Formula	Symmetry	Case	Method	Remark	Result
otherwise clean Si(001)-2×1 in which one C atom sits in the nearest like top site that has no bond to the site	-	reaction SiH3* → SiH2* + H* (decomposition of an adsorbed fragment; the group's H moves to a surface Si atom that is three or more bonds from its site) at the two atoms of one dimer (Si-SiH3 and Si-H), surface cell area 2.36 nm²	transition-state theory on r²SCAN+rVV10	this method missed its lab check on barriers; a bare dimer is flat rather than buckled in some state; a lower path may exist; a spin crossing wasn't calculated; a structure isn't fully relaxed; its electronic state is in doubt	log10 of the rate constant of crossing the barrier in s⁻¹ (400 °C) 6.5; log10 of the rate constant of crossing the barrier in s⁻¹ (600 °C) 8.0; log10 of the rate constant of crossing the barrier in s⁻¹ (800 °C) 8.9; log10 of the rate constant of crossing the barrier in s⁻¹ (1000 °C) 9.5
w-aluminum nitride	-	C-Si pair (C$_{\mathrm{N}}$–Si$_{\mathrm{Al}}$), charge +1, spin 1/2, about Cs symmetry, nucleus: C with 1 Si at 1.82 Å and 3 Al at 1.99 to 2.11 Å, part of the defect and with the most spin	DD-PBE0 on HSE06 geometries	-	isotropic ¹³C hyperfine coupling a 24.9 MHz; axial ¹³C hyperfine coupling b (A∥ = a + 2b) 54.9 MHz; net spin on the atom (in its Voronoi cell) 0.608 electrons
bulk crystalline GaF$_{3}$	R-3c	etch reaction GaF3(s) + pyridine(g) → GaF3(py)(g) (py = pyridine)	rev-vdW-DF2//r²SCAN+rVV10	only r2SCAN+rVV10 has a lab check's verdict	overall reaction energy per atom removed 0.54 eV
short-circuited Mo(110)/Hf$_{0.5}$Zr$_{0.5}$O$_{2}$(001)/Mo(110) capacitor with a polar Pca2_1 film	-	8 cation planes thick, ordered alloy, bcc Mo strained to fit the film, single domain, polarization counted from cubic fluorite, with Si in place of all the outermost cations at its top interface, at the top electrode	PBEsol on r²SCAN+rVV10 geometries	the same calculation in r2SCAN+rVV10 missed its lab check; an interface reacted; includes any change in the interface's bonding	change in the electron barrier on polarization switching (pointing away from the electrode minus toward it) 0.69 eV